InGaZnO<sub>4</sub> with an amorphous structure, Zn atom (neighbours O at 2.02, 2.07, 2.10, 2.10, 2.22 and 2.36 Å; nearest metal Ga at 2.86 Å), no defects, quench #5; HSE06 ΔSCF on r²SCAN geometries (remark: not checked against measurements; a learned potential made the glass); Zn 2p binding energy relative to the average for zinc in the defect-free film -0.15 eV